Calculated properties

crystal	space group	system	theory	remark	result
W2C	P-31m	Nb migration by the vacancy mechanism, on W's site, paired with a vacancy of W, rich limits set by the pure elements or spontaneous vacancies, ignoring other compounds	optB86b-vdW on r2SCAN geometries	the same calculation in r2SCAN missed its lab check; diffusion in real samples may be far faster	activation energy of diffusion with equilibrium vacancies, W-rich 4.70 eV; activation energy of diffusion with equilibrium vacancies, C-rich 4.62 eV
OsAl	#221	vacancy-mediated migration of W, Al sublattice, paired with V_Al, rich limits at the elemental references or the onset of spontaneous vacancy formation, other compounds not considered	PBEsol on r2SCAN geometries	the same calculation in r2SCAN missed its lab check; diffusion in real samples may be far faster	activation energy of diffusion with equilibrium vacancies, Os-rich 7.73 eV; activation energy of diffusion with equilibrium vacancies, Al-rich 8.43 eV
TaC	#225	vacancy-mediated migration of Ca, Ta sublattice, paired with V_Ta, rich limits at the elemental references or the onset of spontaneous vacancy formation, other compounds not considered	RPBE on r2SCAN geometries	the same calculation in r2SCAN missed its lab check; a saddle isn't fully relaxed; diffusion in real samples may be far faster	activation energy of diffusion with equilibrium vacancies, Ta-rich 7.86 eV; activation energy of diffusion with equilibrium vacancies, C-rich 7.44 eV
MoP	#187	vacancy-mediated migration of Au, Mo sublattice, paired with V_Mo, rich limits at the elemental references or the onset of spontaneous vacancy formation, other compounds not considered	RPBE on r2SCAN geometries	the same calculation in r2SCAN missed its lab check; a structure wasn't relaxed in its final electronic state; a saddle isn't fully relaxed; diffusion in real samples may be far faster	activation energy of diffusion with equilibrium vacancies, Mo-rich 5.47 eV; activation energy of diffusion with equilibrium vacancies, P-rich 4.21 eV
RuSi	#221	vacancy-mediated migration of Ag, Si sublattice, paired with V_Si, rich limits at the elemental references or the onset of spontaneous vacancy formation, other compounds not considered	r2SCAN meta-GGA	this method missed its lab check; may not be converged with the cell's size; diffusion in real samples may be far faster	activation energy of diffusion with equilibrium vacancies, Ru-rich 2.70 eV; activation energy of diffusion with equilibrium vacancies, Si-rich 2.97 eV
Ti2CN	I41/amd	In migration by the vacancy mechanism, an ordered alloy, on Ti's site, paired with a vacancy of Ti	RPBE on r2SCAN geometries	the same calculation in r2SCAN missed its lab check; diffusion in real samples may be far faster	diffusion activation energy at the equilibrium vacancy concentration, bulk Ti reference 9.01 eV
CuAl₂	#140	vacancy-mediated migration of K, Al sublattice, paired with V_Al, rich limits at the elemental references or the onset of spontaneous vacancy formation, other compounds not considered	PBEsol on r2SCAN geometries	the same calculation in r2SCAN missed its lab check; diffusion in real samples may be far faster	activation energy of diffusion with equilibrium vacancies, Cu-rich 1.82 eV; activation energy of diffusion with equilibrium vacancies, Al-rich 2.08 eV
TaN	#187	vacancy-mediated migration of Bi, N sublattice, paired with V_N, rich limits at the elemental references or the onset of spontaneous vacancy formation, other compounds not considered	PBEsol on r2SCAN geometries	the same calculation in r2SCAN missed its lab check; a structure wasn't relaxed in its final electronic state; diffusion in real samples may be far faster	activation energy of diffusion with equilibrium vacancies, Ta-rich 6.10 eV; activation energy of diffusion with equilibrium vacancies, N-rich 8.77 eV
HfN	#225	vacancy-mediated migration of Bi, Hf sublattice, paired with V_Hf, rich limits at the elemental references or the onset of spontaneous vacancy formation, other compounds not considered	RPBE on r2SCAN geometries	the same calculation in r2SCAN missed its lab check; diffusion in real samples may be far faster	activation energy of diffusion with equilibrium vacancies, Hf-rich 4.62 eV; activation energy of diffusion with equilibrium vacancies, N-rich 3.86 eV
Ta₂AlC	#194	vacancy-mediated migration of In, substituting for Al, as a complex with a vacant Al site	optB86b-vdW on r2SCAN geometries	the same calculation in r2SCAN missed its lab check; diffusion in real samples may be far faster	diffusion activation energy at the equilibrium vacancy concentration, bulk Al reference 3.45 eV
Os	P63/mmc	K migration by the vacancy mechanism, on Os's site, paired with a vacancy of Os	optB86b-vdW on r2SCAN geometries	the same calculation in r2SCAN missed its lab check on differences between solutes	diffusion activation energy at the equilibrium vacancy concentration 4.97 eV; activation energy of diffusion at a fixed vacancy concentration 1.66 eV
RuTi	#221	vacancy-mediated migration of Cd, Ti sublattice, paired with V_Ti, rich limits at the elemental references or the onset of spontaneous vacancy formation, other compounds not considered	optB86b-vdW on r2SCAN geometries	the same calculation in r2SCAN missed its lab check; may not be converged with the cell's size; an upper bound; diffusion in real samples may be far faster	activation energy of diffusion with equilibrium vacancies, Ru-rich 4.76 eV; activation energy of diffusion with equilibrium vacancies, Ti-rich 6.28 eV
NiAl	Pm-3m	Sb migration by the vacancy mechanism, starting from Sb on Ni's site and a vacancy of Ni, whose lowest pair has Sb moved to Al's site, rich limits set by the pure elements or spontaneous vacancies, ignoring other compounds	r2SCAN meta-GGA	this method missed its lab check; may not be converged with the cell's size; an upper bound; diffusion in real samples may be far faster	activation energy of diffusion with equilibrium vacancies, Ni-rich 2.89 eV; activation energy of diffusion with equilibrium vacancies, Al-rich 1.84 eV
NbC	#225	vacancy-mediated migration of Si, C sublattice, paired with V_C, rich limits at the elemental references or the onset of spontaneous vacancy formation, other compounds not considered	optB86b-vdW on r2SCAN geometries	the same calculation in r2SCAN missed its lab check; diffusion in real samples may be far faster	activation energy of diffusion with equilibrium vacancies, Nb-rich 2.50 eV; activation energy of diffusion with equilibrium vacancies, C-rich 2.63 eV
VN	#187	vacancy-mediated migration of Y, substitutional on the V site, paired with a V vacancy, chemical potentials limited by the elemental phases or spontaneous vacancy formation, competing compounds neglected	r2SCAN meta-GGA	this method missed its lab check; a structure wasn't relaxed in its final electronic state; diffusion in real samples may be far faster	activation energy of diffusion with equilibrium vacancies, V-rich 6.14 eV; activation energy of diffusion with equilibrium vacancies, N-rich 3.43 eV
PtAl₂	#225	vacancy-mediated migration of Sn, Al sublattice, paired with V_Al, rich limits at the elemental references or the onset of spontaneous vacancy formation, other compounds not considered	r2SCAN meta-GGA	this method missed its lab check; diffusion in real samples may be far faster	activation energy of diffusion with equilibrium vacancies, Pt-rich 1.90 eV; activation energy of diffusion with equilibrium vacancies, Al-rich 3.35 eV
Zr	#194	vacancy-mediated migration of Li, substituting for Zr, as a complex with a vacant Zr site	RPBE on r2SCAN geometries	the same calculation in r2SCAN missed its lab check on differences between solutes	diffusion activation energy at the equilibrium vacancy concentration 2.56 eV; activation energy of diffusion at a fixed vacancy concentration 0.51 eV
HfC	#225	vacancy-mediated migration of Cr, Hf sublattice, paired with V_Hf, rich limits at the elemental references or the onset of spontaneous vacancy formation, other compounds not considered	optB86b-vdW on r2SCAN geometries	the same calculation in r2SCAN missed its lab check; a lower path may be missing; diffusion in real samples may be far faster	activation energy of diffusion with equilibrium vacancies, Hf-rich 12.12 eV; activation energy of diffusion with equilibrium vacancies, C-rich 10.70 eV
Ag	#225	vacancy-mediated migration of Sb, substituting for Ag, as a complex with a vacant Ag site	r2SCAN meta-GGA	this method missed its lab check on differences between solutes	diffusion activation energy at the equilibrium vacancy concentration 1.28 eV; activation energy of diffusion at a fixed vacancy concentration 0.44 eV
Ru₂Al₃	#139	vacancy-mediated migration of Sb, initial Sb substitution on the Ru sublattice with an Ru vacancy, most stable pair places Sb on an Al site, chemical-potential bounds set by the pure elements or zero vacancy formation energy, no other compounds considered	RPBE on r2SCAN geometries	the same calculation in r2SCAN missed its lab check; an upper bound; diffusion in real samples may be far faster	activation energy of diffusion with equilibrium vacancies, Ru-rich 5.07 eV; activation energy of diffusion with equilibrium vacancies, Al-rich 3.39 eV
Ni₃Si	#221	vacancy-mediated migration of Sn, initial Sn substitution on the Ni sublattice with an Ni vacancy, most stable pair places Sn on a Si site, chemical-potential bounds set by the pure elements or zero vacancy formation energy, no other compounds considered	optB86b-vdW on r2SCAN geometries	the same calculation in r2SCAN missed its lab check; an upper bound; diffusion in real samples may be far faster	activation energy of diffusion with equilibrium vacancies, Ni-rich 2.17 eV; activation energy of diffusion with equilibrium vacancies, Si-rich 1.57 eV
NbAl₃	#139	vacancy-mediated migration of Ca, Al sublattice, paired with V_Al, rich limits at the elemental references or the onset of spontaneous vacancy formation, other compounds not considered	optB86b-vdW on r2SCAN geometries	the same calculation in r2SCAN missed its lab check; diffusion in real samples may be far faster	activation energy of diffusion with equilibrium vacancies, Nb-rich 2.91 eV; activation energy of diffusion with equilibrium vacancies, Al-rich 3.47 eV
Nb₂N	#162	vacancy-mediated migration of Mg, Nb sublattice, paired with V_Nb, rich limits at the elemental references or the onset of spontaneous vacancy formation, other compounds not considered	RPBE on r2SCAN geometries	the same calculation in r2SCAN missed its lab check; diffusion in real samples may be far faster	activation energy of diffusion with equilibrium vacancies, Nb-rich 5.70 eV; activation energy of diffusion with equilibrium vacancies, N-rich 4.48 eV
TiC	#225	vacancy-mediated migration of Cd, Ti sublattice, paired with V_Ti, rich limits at the elemental references or the onset of spontaneous vacancy formation, other compounds not considered	r2SCAN meta-GGA	this method missed its lab check; a lower path may be missing; diffusion in real samples may be far faster	activation energy of diffusion with equilibrium vacancies, Ti-rich 7.14 eV; activation energy of diffusion with equilibrium vacancies, C-rich 6.34 eV
MoN	Pnma	V migration by the vacancy mechanism, on Mo's site, paired with a vacancy of Mo, axes b < c < a, rich limits set by the pure elements or spontaneous vacancies, ignoring other compounds	RPBE on r2SCAN geometries	the same calculation in r2SCAN missed its lab check; the perfect host can distort, which makes this less sure; diffusion in real samples may be far faster	activation energy of diffusion with equilibrium vacancies, Mo-rich 2.81 eV; activation energy of diffusion with equilibrium vacancies, N-rich 2.37 eV
Pd2Si	P-62m	Ni migration by the vacancy mechanism, on Pd's site, paired with a vacancy of Pd, rich limits set by the pure elements or spontaneous vacancies, ignoring other compounds	RPBE on r2SCAN geometries	the same calculation in r2SCAN missed its lab check; diffusion in real samples may be far faster	activation energy of diffusion with equilibrium vacancies, Pd-rich 2.42 eV; activation energy of diffusion with equilibrium vacancies, Si-rich 1.43 eV
IrO₂	#136	vacancy-mediated migration of Fe, Ir sublattice, paired with V_Ir, rich limits at the elemental references or the onset of spontaneous vacancy formation, other compounds not considered	r2SCAN meta-GGA	this method missed its lab check; a saddle isn't fully relaxed; a lower path may be missing; diffusion in real samples may be far faster	activation energy of diffusion with equilibrium vacancies, Ir-rich 8.79 eV; activation energy of diffusion with equilibrium vacancies, O-rich 5.93 eV
V₂AlC	#194	vacancy-mediated migration of Pd, substituting for Al, as a complex with a vacant Al site	optB86b-vdW on r2SCAN geometries	the same calculation in r2SCAN missed its lab check; diffusion in real samples may be far faster	diffusion activation energy at the equilibrium vacancy concentration, bulk Al reference 3.81 eV
W	#223	vacancy-mediated migration of Ti, substituting for W, as a complex with a vacant W site	r2SCAN meta-GGA	this method missed its lab check on differences between solutes	diffusion activation energy at the equilibrium vacancy concentration 6.85 eV; activation energy of diffusion at a fixed vacancy concentration 3.09 eV
MoSi₂	#139	vacancy-mediated migration of Co, Mo sublattice, paired with V_Mo, rich limits at the elemental references or the onset of spontaneous vacancy formation, other compounds not considered	r2SCAN meta-GGA	this method missed its lab check; may not be converged with the cell's size; an upper bound; a lower path may be missing; diffusion in real samples may be far faster	activation energy of diffusion with equilibrium vacancies, Mo-rich 10.20 eV; activation energy of diffusion with equilibrium vacancies, Si-rich 8.79 eV
ZrB₂	#191	vacancy-mediated migration of Cd, Zr sublattice, paired with V_Zr, rich limits at the elemental references or the onset of spontaneous vacancy formation, other compounds not considered	r2SCAN meta-GGA	this method missed its lab check; may not be converged with the cell's size; diffusion in real samples may be far faster	activation energy of diffusion with equilibrium vacancies, Zr-rich 10.30 eV; activation energy of diffusion with equilibrium vacancies, B-rich 7.10 eV
Mo₃Al	#223	vacancy-mediated migration of Bi, Mo sublattice, paired with V_Mo, rich limits at the elemental references or the onset of spontaneous vacancy formation, other compounds not considered	RPBE on r2SCAN geometries	the same calculation in r2SCAN missed its lab check; an upper bound; diffusion in real samples may be far faster	activation energy of diffusion with equilibrium vacancies, Mo-rich 4.96 eV; activation energy of diffusion with equilibrium vacancies, Al-rich 4.65 eV